Interstitial F next to interstitial F in InGaZnO4 in P2/m (with its cations ordered, in its lowest form at each charge) was studied in r2SCAN (remark: not checked against measurements), where its charge-state -2 relaxation volume, Fermi level pinned to the valence band edge equals 12.6 Å^3, its V_rel (q = -2, E_F = CBM) equals 6.3 Å^3, its strain derivative of the defect formation energy, dE_f/dε, for biaxial tension in the (001) plane, q = -2, E_F at the VBM equals -433 meV/% and its strain coefficient of the formation energy for uniaxial stress along [100], tension positive, charge state q = -2, E_F = VBM equals -87 meV/%.
Within DD-r2SCAN, the As(Si)-Vac(Si) complex in diamond cubic Si in Fd-3m (in the lowest form on its migration path) (remark: a rival form or path lies close; the same calculation in r2SCAN missed its lab check) is found to have a relaxation volume in charge state 0 of -13.8 Å^3.
Within HSE06, Ge on C's site next to a vacancy of C in C in Fd-3m (in its lowest form at each charge) is found to have a relaxation volume in charge state 0 of 5.2 Å^3, a dE_f/dε for biaxial strain in the (001) plane, tension positive, q = 0 of -270 meV/%, a lowest slope of formation energy vs. tensile strain among defect orientations, uniaxial stress along [110], charge 0 of -279 meV/% and a highest slope of formation energy vs. tensile strain among defect orientations, uniaxial stress along [110], charge 0 of 12 meV/%.
As on Si's site in C54 TiSi2 in Fddd was studied in PBEsol (remark: not checked against measurements), where its relaxation volume ΔV_rel equals 1.9 Å^3, its slope of the defect formation energy versus biaxial strain in the (001) plane (tensile positive) equals -39 meV/% and its formation energy change per unit tensile strain under [100] uniaxial stress equals -18 meV/%.